formula; space group; theory; remark; formation enthalpy [eV/atom]
Co4Cu3Ni6Pt; P1, #1; r2SCAN meta-GGA; -; 0.0
BiBrClO8Sb4Y; I4mm, #107; GGA-PBEsol; -; -1.7
Cs2F4H2Si; C2/m, #12; GGA-PBEsol; -; -2.2
Cd5S3Se5Zn3; P3m1, #156; HSE06 hybrid DFT; -; -0.8
Ge3Pd2; Pnma, #62; SevenNet-0 (machine-learned potential); doubtful: it relaxed to a cell whose proportions differ from the given one's by over 8%; -0.3
Sc2Se; Pnma, #62; DFT-LDA; doubtful: it includes the strain energy of another functional's geometry; -1.2
Al4GaInN2P4; Cm, #8; PBEsol+D3(BJ); -; -0.5
Hf2IrO8W; Cmm2, #35; HSE06 hybrid DFT; doubtful: it includes the strain energy of another functional's geometry; -2.4
Ba2HfSe4; P21/m, #11; HSE06 hybrid DFT; -; -1.9
Br4Fr5I; Immm, #71; HSE06 hybrid DFT; -; -1.8
Bi4InO12Y3; P1, #1; r2SCAN meta-GGA; -; -2.3
Ba4Sr4Si3Ge; P-43m; PBEsol+D3(BJ); doubtful: it includes the strain energy of another functional's geometry; -0.4
InPd2Ti; Fm-3m, #225; r2SCAN meta-GGA; -; -0.6
Ti6VFe2Pt3N3; C2/m; r2SCAN meta-GGA; -; -1.1
Y3GeTe2; P-3m1; r2SCAN meta-GGA; -; -1.5
AgAl3CuSc; P63/mmc, #194; WC; doubtful: it includes the strain energy of another functional's geometry; -0.3